Computed values

| Crystal | Space group | System | Method | Remark | Result |
|---|---|---|---|---|---|
| gas-phase dissociative ionization e⁻ + RhCp(CO) → Rh(CO)⁺ + Cp + 2 e⁻ | - | - | CCSD(T)//ωB97X-D3(BJ) | not checked against measurements; a large triples correction; a ground state's spin is unsure | thermochemical threshold energy at 0 K 11.09 eV |
| amorphous MgAl2O4 | - | - | HSE06 on r2SCAN+rVV10 cells | a learned potential made the glass | computed gap with tail states 5.33 eV |
| HfCp(NMe2)3 adsorbed on amorphous HfO2 with 6.7 OH per nm² | - | coverage 0.84 per nm², intact | r2SCAN+rVV10 | not checked against measurements; one small patch, and a learned potential made the glass; at best metastable, as a reacted form is lower in r2SCAN+rVV10; a bond of the surface opens | adsorption energy (negative if bound) -1.63 eV |
| a 5-atom Al cluster on bare MgO(100) | - | lowest heaped or upright form | r2SCAN+rVV10 | the program warned about an electronic state | shortest Al-Al distance within the cluster 2.56 Å; shortest distance to a surface O atom 1.92 Å; net Bader charge on the cluster 0.48 e; net Hirshfeld spin moment on the cluster 0.5 μB; adhesion energy against the free cluster frozen in this shape (positive if bound) 4.13 eV |
| 2H-MoS$_2$:Nb (P63/mmc, 12.5% Mo-site substitution, [Nb] = 2.3×10²¹ cm⁻³) | - | layered bulk, neutral dopants in a periodic supercell, undoped r2SCAN+rVV10 lattice parameters, without SOC | TASK on r2SCAN+rVV10 geometries | the same calculation in HSE06 missed its lab check | optical effective mass (undoped host with as many holes in rigid bands) 0.937 m_e; unscreened plasma energy (undoped host with as many holes in rigid bands) 1.84 eV |
| an isolated pair of neutral Na and Zn atoms | - | lowest electronic state found, relative to the separate atoms | scalar-relativistic PBE0 | not checked against measurements | interaction energy (1 Å apart) 53.98 eV; interaction energy (1.1 Å apart) 34.34 eV; interaction energy (1.2 Å apart) 22.65 eV; interaction energy (1.3 Å apart) 15.53 eV; interaction energy (1.4 Å apart) 11.02 eV; interaction energy (1.5 Å apart) 8.044 eV |
| CH$_3$CH(CH$_3$)CH$_3$ adsorbate on Al-terminated γ-TiAl (110) | - | - | optB88-vdW//rev-vdW-DF2 | the same calculation in rev-vdW-DF2 missed its lab check on binding energies | harmonic free energy of adsorption at 10 Pa (200 °C) 0.67 eV; harmonic free energy of adsorption at 10 Pa (300 °C) 0.88 eV; harmonic free energy of adsorption at 10 Pa (400 °C) 1.09 eV |
| Si(100) 2×1 with both atoms of every dimer bearing one Cl, and F in place of 3.4 Cl per nm² | - | removal of one surface atom as SiF(g), surface area of 1.18 nm² per cell | rev-vdW-DF2//r2SCAN+rVV10 | not checked against measurements; an upper bound | removal energy (at the easiest site found, with any ligands taken from the surface) 5.58 eV |
| a-Al$_2$O$_3$ with a surface OH coverage of 7.2 per nm² | - | MoCl5 adsorbed on a full inhibitor layer of methanethiol (bound by MeSH + OH* → CH3S* + H2O; 4.5 per nm²), less one molecule per cell,, A = 1.11 nm² per cell | rev-vdW-DF2//r2SCAN+rVV10 | not checked against measurements; includes a rearrangement of the surface; one patch of a glass that a learned potential made; the slab has a lower form | molecular adsorption energy (negative if bound) -1.53 eV |
| lone silver atom on a free-standing one-layer 1T-ZrS$_2$ membrane with one missing S atom in the top face | - | transition state for permeation through the layer | r2SCAN+rVV10 | - | height above the sheet's mid-plane -0.27 Å; Bader charge of Ag -0.18 e; Hirshfeld moment of Ag 0.26 μB; net spin moment 1 μB; shortest Ag-S distance 2.49 Å; shortest Ag-Zr distance 2.62 Å |
| low-density amorphous structure of InGaZnO$_4$ at 5.53 grams per cubic centimetre | - | Zn atom (bonded to 5 O at 1.96 to 2.50 Å), defect-free, melt-quenched sample 8 | LAK on r2SCAN geometries | such values missed their lab check; a learned potential made the glass | quadrupole coupling C_Q of ⁶⁷Zn -15.1 MHz |
| 4H-silicon carbide | No. 186 | Er incorporated on the C sublattice, 4H polytype, quasi-cubic (k) C site, charge +2, 1 unpaired electron, Er relaxed off the site, no free-carrier scattering, 1e20 defects/cm³, averaged over directions | PBEsol (partly with r2SCAN force constants) + T-matrix and Boltzmann transport | the same calculation in r2SCAN missed its lab check on dopants that give free carriers; the defect's scattering is probably a little low; leaves out scattering by the defect's spin or reorientation; from a small supercell, whose images affect the defect strongly | lattice thermal conductivity at 300 K (with only the defect's force-constant change) 144 W/(m K) |